First-principles data

Q: What does RPBE give for the (011) surface of Nb2Mn4Si5 (Ibam)?
A: The DFT-RPBE adsorption energy E_ads of H is -0.66 eV, the DFT-RPBE adsorption energy E_ads of N is -1.12 eV and the RPBE adsorption energy difference E_ads(H) − E_ads(N) is 0.45 eV.

Q: What does r2SCAN+rVV10 give for a Cu interstitial (Cuᵢ) in Cd₆SnSe₈ (F4̄3m, No. 216) (remark: may include the filling of a band)?
A: The Eb of one added Cu atom is 0.24 eV.